Computed values

[PBE0-D3(BJ)//ωB97X-D3(BJ)] the gas-phase dissociative electron attachment e⁻ + c-C4F7 → c-C4F6⁻ + F, parent molecule: heptafluorocyclobutyl radical (remark: not checked against measurements): 0 K thermochemical threshold energy = 1.70 eV
[hybrid DFT (HSE06)] Cr-substituted wurtzite AlN (25% cation-site substitution), stress-free, one quasi-random Al36Cr12N48 cell (remark: not checked against measurements): lattice parameter a = 3.168 Å, c-axis length = 4.896 Å
[ωB97M-V//r²SCAN+rVV10] Hf(NEt2)4 adsorbed on hydroxylated monoclinic HfO2(-111), with 2.3 terminal OH and 2.3 bridging OH per nm², coverage 0.57 per nm², reacted: HfC16H41N4 (with H from the surface, on O) (remark: not checked against measurements; other products may be lower): reactive adsorption energy E_ads vs. gas-phase adsorbate (more negative = stronger binding) = -2.49 eV
[r²SCAN on r²SCAN+rVV10 geometries] amorphous Al2O3 with 7.2 OH per nm², I atom (in a molecule with no bond to the surface; accepting 2 H bonds from O) of intact adsorbed SiH2I2, coverage 0.90 per nm² (remark: one small patch, and a learned potential made the glass; the surface is metastable, as it has a lower form; partly dissociated, with a bond stretched by over 18%; a bond of the surface opens): ground-state q_Bader(I) = -0.64 e, net Bader charge of the core-ionized iodine atom, core-hole charge included = 0.07 e, adsorbate's uptake of Bader electrons in response to core ionisation (overstates the charge transfer) = 0.16
[harmonic transition-state theory on r²SCAN+rVV10//rev-vdW-DF2] the reaction Rh(PF3)4* → Rh(PF3)3* + PF3* on Si-terminated MnP-type RhSi(011) (axes b < a < c) (remark: the same calculation in rev-vdW-DF2 missed its lab check on barriers; no saddle, as the path falls straight to the products): log₁₀ of the forward rate constant kf (s⁻¹) at 200 °C = 12.0, log₁₀ of the forward rate constant kf (s⁻¹) at 300 °C = 12.1, log₁₀ of the forward rate constant kf (s⁻¹) at 400 °C = 12.2, log10 of the backward rate constant in site⁻¹ s⁻¹ at 300 °C and unit coverages = -4.9
[DFT (PBEsol)] Gd-doped m-ZrO2 (P21/c), 12.5 cat% Gd, with 3.12% compensating O vacancies, clamped to the polar phase's (111) plane at +2% biaxial strain, in its own lowest orientation, one quasi-random Zr28Gd4O62 cell (remark: not checked against measurements): orientationally averaged static dielectric constant, clamped cell = 21.6, ε⊥ at constant strain (long axis ≈55°, twofold axis ≈55° to the film normal, normal within the obtuse monoclinic angle) = 21.8, tr(ε∞)/3 = 5.28, smallest principal component of the clamped static dielectric tensor = 18.6, middle principal static relative permittivity at fixed strain = 22.4, largest eigenvalue of the static dielectric tensor at fixed strain = 23.9
[rev-vdW-DF2] dissociation of adsorbed AlBrCl into adsorbed AlCl and an adsorbed Br atom on Al-terminated γ-TiAl(110) (remark: this method missed its lab check): forward barrier Ea,fwd, referenced to the adsorbed reactant = 0.28 eV
[DFT (r2SCAN)] low-density amorphous structure of InGaZnO4 at 4.75 grams per cubic centimetre, In atom (bonded to 5 O; to 6 O without the defect; 2.14 Å from the defect) at an O vacancy (charge 0; the missing O was bonded to 1 In, 2 Ga and 1 Zn; nearest metals Ga at 1.6 Å, In at 2.1 Å, Ga at 2.2 Å, Zn at 2.5 Å and Ga at 2.9 Å) (remark: such values missed their lab check, which had only other elements; a learned potential made the glass): ¹¹⁵In quadrupolar coupling constant C_Q = -175 MHz, asymmetry parameter η of the electric field gradient tensor = 0.69